PbCdHgZn$_{3}$Se$_{6}$ [Cm, no. 8]
functional: PET-MAD-S 1.6 (machine-learned potential)
remark: doubtful: the cell and its end members may not have kept one structure
mixing enthalpy with respect to Cm PbCd$_{2}$Zn$_{3}$Se$_{6}$ and Cm PbHg$_{2}$Zn$_{3}$Se$_{6}$: 0.689 meV per atom